Y$_3$Ru$_2$Ge$_4$ (yttrium ruthenium germanide) [C2/m, #12]
functional: PET-MAD-S 1.6 (machine-learned potential)
average volume per atom: 19.8 Å^3/atom